Calculated properties

crystal	symmetry	system	theory	remark	result
SnC5Si2	I-4, tetragonal	-	DFT-PBEsol	-	aggregate shear-wave velocity V_S 6.001 km s⁻¹; Debye temperature from elastic wave velocities 908.9 K
Sc2AsSb	P63/mmc	neutral Li interstitial, 32-atom cell, from the pure elements	DFT-r2SCAN	-	ΔE_f -0.19 eV
Mn2Fe3Ni5	P2/m, monoclinic	neutral Mn antisite on the Ni site (Mn_{Ni}) (site 3 of 3), 30-atom supercell, elemental reference states	DFT-PBEsol	doubtful	ΔE_f -0.34 eV
ZnPS3	-	neutral P vacancy in a sheet, 30-atom cell, from the pure elements	DFT-HSE06	-	ΔE_f 2.47 eV
TiNbZn4	F-43m, cubic	Cu dopant on a Zn site (Cu_{Zn}), 1 out of 16	optB88-vdW	doubtful: a missing or small moment may come from starting with too little spin, or none	N(E) within ~0.4 eV of E_F 1.021 states/eV per atom; total spin magnetic moment of the cell 0.004 μB; largest atomic spin magnetic moment 0.004 μB
ThOsSi3 (100) surface	I4mm, tetragonal	10.5 Å slab	DFT-HSE06	-	E_vac − E_F 4.18 eV
Pd2AuIn	P4/mmm	-	DFT (LDA)	-	N(E) within ~0.4 eV of E_F 0.228 states/eV per atom
Ti8V3CrIr4	Pm-3m	-	MACE-MPA-0 (machine-learned potential)	-	Hill shear modulus 86.42 GPa; Young's modulus E in the Hill approximation 222.5 GPa; max. Γ phonon freq. (computed cell) 219.8 cm-1; enthalpy of mixing ΔH_mix from the Fm-3m end members Ti2CrIr and Ti2VIr -0.321 meV atom⁻¹; Poisson's ratio (Voigt–Reuss–Hill average) 0.287; v_L (polycrystal) 5.468 km s⁻¹
Sc6SiS5 (010) surface	C2/m, monoclinic	11.0 Å slab	DFT-PBEsol	-	E_vac − E_F 3.09 eV
TiPdAu (100) surface	I4mm, tetragonal	8.3 Å slab	DFT (LDA)	doubtful: it includes the strain energy of another functional's geometry	surface energy per unit area 2.70 J/m²
FrKCl2	R-3m, rhombohedral	-	PET-MAD-S 1.6+D3(BJ) (machine-learned potential)	-	lowest ω_opt(Γ) (< 0 if imaginary) 49.58 cm-1
NiCuTe	F-43m, cubic	-	DFT-PBEsol	-	N(E) within ~0.2 eV of E_F 0.505 states/eV per atom; ⟨v_F⟩ 6.089 10⁵ m/s; Hill shear modulus 22.66 GPa; Young's modulus E in the Hill approximation 63.95 GPa; c11 141.2 GPa; c12 108.7 GPa
In6P4AsSb	P3m1, trigonal	Si dopant on an As site (Si_{As}), 1 out of 4	mBEEF	doubtful: the moment doesn't fit the electron count, so bands are partly filled on this k-mesh	total spin magnetic moment of the cell 0.559 μB; largest atomic spin magnetic moment 0.052 μB
Ni6InSn	P4/mmm, tetragonal	neutral vacant Ni site (Va_{Ni}) (next to 8 Ni and 4 Sn), 32-site supercell	DFT-r2SCAN	doubtful	total spin magnetic moment of the cell 4.237 μB
ordered PbSnSe0.75Te1.25	Cm, monoclinic	Bi dopant on a Pb site (Bi_{Pb}) (site 1 of 3), 1 out of 8	DFT-HSE06	-	computed maximum bandgap in the neighbourhood of the Fermi energy 0.345 eV; computed gap between the highest occupied and lowest unoccupied levels 0.000 eV
Ru2Co3NiAl6	Pmmm, orthorhombic	neutral C interstitial (C_{i}), 24-atom supercell, elemental reference states	MACE-MPA-0 (machine-learned potential)	-	ΔE_f 2.40 eV
La4Pd2Ag5	P2/m	(100) surface, 14.8 Å film	DFT-PBEsol	-	surface energy per unit area 0.99 J/m²
Ti2Fe (110) surface	I4/mmm, tetragonal	8.3 Å slab	MACE-MPA-0 (machine-learned potential)	-	surface energy per unit area 1.92 J/m²
EuPt2Si2	Fmmm, orthorhombic	neutral Eu antisite on the Pt site (Eu_{Pt}), 30-atom supercell, elemental reference states	DFT-PBEsol	-	ΔE_f 2.53 eV
LiIrBi2O6	R3, rhombohedral	Si dopant on a Bi site (Si_{Bi}) (site 2 of 2), 1 out of 6	DFT-r2SCAN	-	doped-site bond distance d_avg, averaged over the 6 nearest neighbours 1.860 Å; relative change in mean atomic volume -3.479 %
K2NaScF6	-	(100) slab, around 12 angstroms thick, outermost fluorine swapped out for chlorine	DFT-PBEsol	-	computed smallest direct gap 4.342 eV
ordered Hg0.75Cd0.25Te	Pc, monoclinic	-	PET-MAD-S 1.6+D3(BJ) (machine-learned potential)	-	Debye temperature from elastic wave velocities 117.0 K
TaRh6Pt5 (010) surface	Cmmm, orthorhombic	5.8 Å slab	DFT-r2SCAN	-	E_vac − E_F 5.11 eV
Cs3BP2	C2/c	Se substituting for P, 1 in 8	DFT-HSE06	-	computed maximum bandgap in the neighbourhood of the Fermi energy 2.164 eV; computed gap between the highest occupied and lowest unoccupied levels 0.000 eV
YCu4As2	P42/mnm	-	DFT-r2SCAN	-	N(E) within ~0.4 eV of E_F 0.246 states/eV per atom
TiFeP	P-62m	(10-10) surface, 5.1 Å film	DFT-r2SCAN	-	net magnetic moment μ 0.66 μB/atom
Ta3Nb4	I4/mmm	(110) surface, 7.0 Å film	r2SCAN+SOC	-	N(E) within ~0.2 eV of E_F 1.217 states/eV per atom
FeRhPd (100) surface	P4/nmm, tetragonal	4.0 Å slab	DFT (LDA)	-	N(E) within ~0.2 eV of E_F 1.412 states/eV per atom; spin polarisation in the vicinity of the Fermi level -14.74 %; largest atomic spin magnetic moment 3.150 μB
HfZrTiTe3Se3	Cm, monoclinic	-	optPBE-vdW	-	N(E) within ~0.4 eV of E_F 0.343 states/eV per atom
Hf3Pd3Zn2	P63/mcm	Li substituting for Pd, 1 in 12	DFT-r2SCAN	-	unit-cell parameter a 7.855 Å; unit-cell edge length c 5.183 Å; doped-site bond distance d_avg, averaged over the 11 nearest neighbours 2.810 Å; relative change in mean atomic volume -0.220 %
W3VS7Te	P3m1, trigonal	neutral vacant S site (Va_{S}) (site 4 of 7), 36-site supercell	r2SCAN+D3(BJ)	-	avg. 1NN radial relaxation around the defect (+ outward, − inward) -0.026 Å; largest host-atom relaxation distance 0.037 Å
Y3Sc3IrTe2	P31m	neutral Ir interstitial, 27-atom cell	DFT-r2SCAN	-	N(E) within ~0.4 eV of E_F 0.751 states/eV per atom